First-principles data

1. Al$_{2}$Cu [I4/mcm], glide on (121) with slip vector 1/2[1-11], interplanar spacing 1.17 Å at the slip plane: RPBE on r²SCAN geometries (remark: not checked against measurements) γ$_{usf}$, relaxed parallel as well as perpendicular to the slip plane 743 mJ/m²
2. BN [F-43m], glide on (111) with slip vector 1/2[1-10], shuffle set, 2% biaxial compressive strain in the slip plane: LDA on r²SCAN geometries (remark: not checked against measurements) unstable stacking energy, atoms relaxed only perpendicular to the fault plane 7405 mJ/m²
3. ZnCu [Pm-3m], [001](100) slip: RPBE on r²SCAN geometries (remark: not checked against measurements) unstable stacking energy, atoms relaxed only perpendicular to the fault plane 876 mJ/m²
4. ZnSe [F-43m], glide on (111) with slip vector 1/2[1-10], glide set: DFT-r2SCAN (remark: not checked against measurements) γ$_{usf}$, relaxed parallel as well as perpendicular to the slip plane 714 mJ/m², normalized displacement at the GSFE curve maximum, with sideways relaxation also allowed 0.25
5. AuCu$_{3}$ [Pm-3m], glide on (111) with slip vector 1/2[1-10], interlayer gap 2.22 Å at the cut, pre-stretched by 3% along the slip-plane normal, stress held constant and its work counted: PBEsol on r²SCAN geometries (remark: not checked against measurements) γ$_{usf}$, relaxed parallel as well as perpendicular to the slip plane 238 mJ/m²
6. PbTe [Fm-3m], slip by 1/2[1-10] on (111): PBEsol on r²SCAN geometries (remark: not checked against measurements; the crystal is soft or unstable, so it depends on the cell's height) γ$_{usf}$, relaxed parallel as well as perpendicular to the slip plane 322 mJ/m²
7. SiC [F-43m], glide on (111) with slip vector 1/6[11-2], glide set, p-type, free carriers 2×10²⁰ /cm³: LDA on r²SCAN geometries (remark: not checked against measurements) unstable stacking energy, atoms relaxed only perpendicular to the fault plane 2889 mJ/m², generalized stacking fault energy (GSFE) at the end of the slip path, relaxed only normal to the fault plane -3.6 mJ/m²
8. SnO$_{2}$ [P4$_{2}$/mnm], [110](001) slip, interplanar spacing 1.60 Å at the slip plane: DFT-r2SCAN (remark: not checked against measurements; a relaxation didn't converge; the crystal came apart on this path, so it's no barrier to slip) unstable stacking energy, atoms relaxed only perpendicular to the fault plane 4772 mJ/m², fraction of the full slip at which the generalized stacking fault energy peaks, relaxed only along the normal 0.4, τ$_{max}$ (relaxed only along the normal) 34.13 GPa
9. InP [F-43m], glide on (001) with slip vector 1/2[110], interplanar spacing 1.48 Å at the slip plane: DFT-r2SCAN (remark: not checked against measurements) unstable stacking energy, atoms relaxed only perpendicular to the fault plane 1945 mJ/m², fraction of the full slip at which the generalized stacking fault energy peaks, relaxed only along the normal 0.5, τ$_{max}$ (relaxed only along the normal) 16.41 GPa
10. BAs [F-43m], slip by 1/6[11-2] on (111), in the glide set, beside an intrinsic fault, as in twinning: HSE06 on r²SCAN geometries (remark: not checked against measurements) γ$_{us}$ (normal relaxation only, referenced to perfect crystal) 2643 mJ/m², GSFE at full slip relative to the perfect crystal, out-of-plane relaxation only 31.0 mJ/m²
11. FeAl [Pm-3m], slip by [001] on (110): RPBE on r²SCAN geometries (remark: not checked against measurements; the true top may lie between two points) γ$_{usf}$, relaxed parallel as well as perpendicular to the slip plane 743 mJ/m²
12. CdS [P6$_{3}$mc], glide on (0001) with slip vector 1/3[2-1-10], slip between the widely spaced atomic planes (shuffle): LDA on r²SCAN geometries (remark: not checked against measurements) γ$_{usf}$, relaxed parallel as well as perpendicular to the slip plane 481 mJ/m²
13. GaNi$_{3}$ [Pm-3m], glide on (111) with slip vector 1/6[11-2], interplanar spacing 2.04 Å at the slip plane: LDA on r²SCAN geometries (remark: not checked against measurements) unstable stacking energy, atoms relaxed only perpendicular to the fault plane 239 mJ/m², generalized stacking fault energy (GSFE) at the end of the slip path, relaxed only normal to the fault plane 186 mJ/m²
14. Hf [P63/mmc], slip by 1/3[-12-10] on (10-11): PBEsol on r²SCAN geometries (remark: not checked against measurements) unstable stacking energy, atoms relaxed only perpendicular to the fault plane 834 mJ/m²
15. InN [P6$_{3}$mc], glide on (0001) with slip vector 1/3[1-100], glide set, 3% compressive strain normal to the slip plane, including the work done against the constant normal stress: LDA on r²SCAN geometries (remark: not checked against measurements) unstable stacking energy, atoms relaxed only perpendicular to the fault plane 1685 mJ/m², generalized stacking fault energy (GSFE) at the end of the slip path, relaxed only normal to the fault plane 97.5 mJ/m²
16. Os [P63/mmc], slip by 1/3[1-100] on (0001), under 2% compressive biaxial strain in the plane: RPBE on r²SCAN geometries (remark: not checked against measurements) unstable stacking energy, atoms relaxed only perpendicular to the fault plane 1187 mJ/m², generalized stacking fault energy (GSFE) at the end of the slip path, relaxed only normal to the fault plane 645 mJ/m²
17. Ti [P6$_{3}$/mmc], glide on (0001) with slip vector 1/3[2-1-10]: DFT-r2SCAN (remark: not checked against measurements; this method probably overstates the magnetism) unstable stacking energy, atoms relaxed only perpendicular to the fault plane 508 mJ/m², fraction of the full slip at which the generalized stacking fault energy peaks, relaxed only along the normal 0.5, τ$_{max}$ (relaxed only along the normal) 6.97 GPa
18. AlN [P63mc], slip by 1/3[1-100] on (0001), in the glide set, under 2% tensile biaxial strain in the plane: HSE06 on r²SCAN geometries (remark: not checked against measurements) unstable stacking energy, atoms relaxed only perpendicular to the fault plane 2282 mJ/m², generalized stacking fault energy (GSFE) at the end of the slip path, relaxed only normal to the fault plane 297 mJ/m²
19. BeTe [F-43m], glide on (111) with slip vector 1/2[1-10], glide set: HSE06 on r²SCAN geometries (remark: not checked against measurements) unstable stacking energy, atoms relaxed only perpendicular to the fault plane 2739 mJ/m²
20. InAs [F-43m], glide on (111) with slip vector 1/6[11-2], glide-set plane, n-type with a carrier density of 10×10²⁰ cm^-3: PBEsol on r²SCAN geometries (remark: not checked against measurements) unstable stacking energy, atoms relaxed only perpendicular to the fault plane 1026 mJ/m², generalized stacking fault energy (GSFE) at the end of the slip path, relaxed only normal to the fault plane 43.3 mJ/m²
21. NiSi$_{2}$ [Fm-3m], [100](001) slip, interplanar spacing 1.35 Å at the slip plane: RPBE on r²SCAN geometries (remark: not checked against measurements) γ$_{usf}$, relaxed parallel as well as perpendicular to the slip plane 1305 mJ/m²
22. CoSi$_{2}$ [Fm-3m], [100](001) slip, cut at d = 1.36 Å, in-plane biaxial strain ε$_{∥}$ = −2% (tension positive): PBEsol on r²SCAN geometries (remark: not checked against measurements) unstable stacking energy, atoms relaxed only perpendicular to the fault plane 2133 mJ/m²
23. Ge [Fd-3m], glide on (111) with slip vector 1/2[1-10], glide set: HSE06 on r²SCAN geometries (remark: not checked against measurements; the cell has little or no gap) unstable stacking energy, atoms relaxed only perpendicular to the fault plane 3784 mJ/m²
24. W [Im-3m], [001](100) slip: RPBE on r²SCAN geometries (remark: not checked against measurements) unstable stacking energy, atoms relaxed only perpendicular to the fault plane 3578 mJ/m²
25. GaAs [F-43m], glide on (111) with slip vector 1/2[1-10], shuffle set, 2% biaxial compressive strain in the slip plane: DFT-r2SCAN (remark: not checked against measurements) γ$_{usf}$, relaxed parallel as well as perpendicular to the slip plane 1210 mJ/m², normalized displacement at the GSFE curve maximum, with sideways relaxation also allowed 0.5
26. GaSb [F-43m], glide on (111) with slip vector 1/2[1-10], on the shuffle plane, slip plane stretched equibiaxially by 2%: LDA on r²SCAN geometries (remark: not checked against measurements) γ$_{usf}$, relaxed parallel as well as perpendicular to the slip plane 859 mJ/m²
27. ZnTe [F-43m], glide on (111) with slip vector 1/2[1-10], shuffle-type slip, 2×10²⁰ e⁻/cm³ of free carriers: DFT-r2SCAN (remark: not checked against measurements) unstable stacking energy, atoms relaxed only perpendicular to the fault plane 724 mJ/m², fraction of the full slip at which the generalized stacking fault energy peaks, relaxed only along the normal 0.5, τ$_{max}$ (relaxed only along the normal) 5.58 GPa
28. AlIr [Pm-3m], glide on (110) with slip vector 1/2[1-11], 3% compressive strain normal to the plane, including the work done against the constant normal stress: LDA on r²SCAN geometries (remark: not checked against measurements; the energy rises all the way to the end) unstable stacking energy, atoms relaxed only perpendicular to the fault plane 1847 mJ/m²
29. GaP [F-43m], glide on (111) with slip vector 1/2[1-10], shuffle-type slip, interplanar direction compressed by 3%, energy counted with the work against the fixed normal stress: DFT-r2SCAN (remark: not checked against measurements) unstable stacking energy, atoms relaxed only perpendicular to the fault plane 1606 mJ/m², fraction of the full slip at which the generalized stacking fault energy peaks, relaxed only along the normal 0.5, τ$_{max}$ (relaxed only along the normal) 14.12 GPa
30. ZrN [Fm-3m], glide on (110) with slip vector 1/2[1-10], 3% out-of-plane tensile strain, with work against the resulting constant stress counted in the energy: PBEsol on r²SCAN geometries (remark: not checked against measurements) unstable stacking energy, atoms relaxed only perpendicular to the fault plane 1044 mJ/m²